Within r2SCAN+rVV10, the band of the skeletal bend at CH bonded to two C and Ir (mixed with the rock of CH2 bonded to two C; the highest in wavenumber of 4 such; one mode per cell) at the reacting site after the step O-H* + Ir(MeCp)(chd) → O-Ir(chd)* + MeCpH (chd = 1,3-cyclohexadiene) on (101) surface of α-cristobalite SiO₂ with 4.9 Q³ silanols/nm² (1.6 nm² cell) (remark: the product may have lower forms) is found to have an assigned motion's contribution to the vibrational band of 26 %.